Simulation summary

We ran DFT (r2SCAN) on LuScV2O8 [I-4m2, No. 119] and found that its electron band mass is 1.13 m_0.